{"compound": "LaMo2SbO9", "space_group": "#15", "system": "Ni atom occupying a Sb lattice site", "method": "r²SCAN, against HSE06's band edges", "donor level below the CBM [eV]": 3.85, "defect acceptor level above the valence band edge [eV]": 1.46, "deepest defect level measured from the nearest band edge [eV]": 1.46}
{"compound": "pseudowollastonite-type SrGeO3", "space_group": "C2/c", "system": "interstitial Fe", "method": "r²SCAN, against HSE06's band edges", "donor level below the CBM [eV]": 0.78, "defect acceptor level above the valence band edge [eV]": 4.50, "deepest defect level measured from the nearest band edge [eV]": 1.92}